α-cristobalite SiO2(101) with single silanols (one OH per surface Si) at 4.9 per nm², reaction O-W(NtBu)2(NMe2)* + OH → O-W(NtBu)2(OH)* + NMe2 (ligand's substitution by a radical; following O-H* + W(NtBu)2(NMe2)2 → O-W(NtBu)2(NMe2)* + HNMe2; the grafted W is bonded to one O of the surface), periodic surface cell, 1.63 nm² by RPBE//r2SCAN+rVV10 (remark: not checked against measurements; the surface has already gained unpaired spins) → adsorption energy before reaction (negative if bound) -0.98 eV